crystal; system; functional; remark; result
Ti_3 on clean RuAl(110); lowest flat-lying form; DFT-PBEsol; -; "shortest Ti-Ti distance in the cluster 3.25 Å; d_min to surface Ru 2.14 Å; net Bader charge of the cluster 2.27 e; net spin magnetization of the cluster by Hirshfeld partitioning 0.0 μ_B; cluster adhesion energy referenced to the unrelaxed gas-phase cluster in its supported shape (positive means bound) 16.28 eV"
4-atom titanium nucleus on the surface of monolayer MoTe2; lowest heaped or upright form; r2SCAN+rVV10; -; "shortest Ti-Ti distance in the cluster 2.50 Å; d_min to surface Te 2.66 Å; net Bader charge of the cluster 1.99 e; net spin magnetization of the cluster by Hirshfeld partitioning 5.2 μ_B; cluster adhesion energy referenced to the unrelaxed gas-phase cluster in its supported shape (positive means bound) 4.85 eV"
Ti_5/CoSi2(111) (bare, Si-Co-Si-terminated); lowest heaped or upright form; r2SCAN+rVV10; -; "shortest Ti-Ti distance in the cluster 2.55 Å; d_min to surface Co 2.28 Å; net Bader charge of the cluster 3.54 e; net spin magnetization of the cluster by Hirshfeld partitioning 4.6 μ_B; cluster adhesion energy referenced to the unrelaxed gas-phase cluster in its supported shape (positive means bound) 15.46 eV"
SiO2(101)-supported Ti_5 (α-cristobalite phase, 2.4 –OSiMe3 and 2.4 –OH per nm² of surface); lowest heaped or upright form; r2SCAN+rVV10; "may include a change of the surface itself; an atom lies within the surface"; "shortest Ti-Ti distance in the cluster 2.45 Å; d_min to surface H 2.11 Å; net Bader charge of the cluster 0.80 e; net spin magnetization of the cluster by Hirshfeld partitioning 0.2 μ_B; cluster adhesion energy referenced to the unrelaxed gas-phase cluster in its supported shape (positive means bound) 1.81 eV"